Computed values

Within LC-ωPBE-D3(BJ)/SMD//B3LYP-D4, aqueous Si-O bond cleavage of SiF3-OAl(OH)3⁻ (Al silicate cluster model) by HF (3 additional explicit water molecules, 1 M etchant, associative pathway, not the lowest path found) (remark: this method missed its lab check; the metal has fewer neighbors than in many solids, so may react far more easily than its film; the metal may hold too few waters; forms with a further bridge, which can be much lower, were left out) is found to have an effective activation Gibbs energy at 25 °C (maximum rise above the lowest preceding minimum, reactants included) of 36.9 kJ mol⁻¹.

Within LC-ωPBE-D3(BJ)/SMD//B3LYP-D4, the aqueous-phase oxidation, with HO2⁻ as the oxidant, of the germanium–silicon bond in the Ge(OSiH3)3-SiH3 cluster used to model SiGe under its native oxide (3 additional explicit water molecules, 1 M etchant, stepwise oxidation) (remark: this method missed its lab check; another path, with a much lower barrier, may be taken instead; ωB97M-V's barriers for Ge and SiGe are far above those from measured etch rates) is found to have an activation free energy at 25 °C (largest rise from the reactants or any earlier minimum, on or off the pathway) of 83.3 kJ mol⁻¹ and a decadic logarithm of the Eyring–Polanyi rate per bond in s⁻¹ at 25 °C with etchant at 1 mol dm⁻³ of -1.8.